When a vacancy of O next to a vacancy of Zn in InGaZnO4 (P2/m) (Ga and Zn ordered in rows, charge +1, spin 1/2, on the O site with 2 Ga and 2 Zn at a mean 1.99 Å, about C1 symmetry, nucleus: In with 6 O at 2.13 to 2.21 Å, 2.21 Å from the atom with the most spin) is calculated with PBEsol on HSE06 geometries (remark: the isotropic part lacks core polarization), the ¹¹⁵In isotropic hyperfine constant is -105 MHz and the ¹¹⁵In dipolar hyperfine coupling T (A∥ = A_iso + 2T) is -0.94 MHz.

When a pair made of a substitutional zinc impurity at the indium site and hydrogen at an interstitial site in c-diindium trioxide (charge +1, spin 1/2, on the In site with 6 O at a mean 2.19 Å, about C1 symmetry, nucleus: In with 6 O at 2.12 to 2.27 Å, 2.27 Å from the atom with the most spin) is calculated with PBEsol on HSE06 geometries (remark: the isotropic part lacks core polarization), the ¹¹⁵In isotropic hyperfine constant is -51.0 MHz and the ¹¹⁵In dipolar hyperfine coupling T (A∥ = A_iso + 2T) is -1.69 MHz.